DFT results

| crystal | space group | functional | DOS within ~0.2 eV of E_F [states/eV per atom] | ⟨v_F⟩ [10⁵ m/s] | electron spin polarization in an energy window around E_F [%] | maximum spin magnetic moment on a single atom [μB] |
|---|---|---|---|---|---|---|
| TiCo2Mn | Fm-3m | PBE | 0.471 | 3.038 | 61.29 | 3.056 |